First-principles data

According to DFT (PBEsol), ReRh2 (space group Immm) has a Poisson's ratio (Hill average) of 0.261, a longitudinal speed of sound in a polycrystal of 6.149 km/s, a transverse speed of sound in a polycrystal of 3.498 km/s and an elastic Debye temperature of 483.2 K. According to r2SCAN+D3(BJ), Ag2HgSnS2TeSe (space group #8) has an energy of formation of -0.3 eV per atom.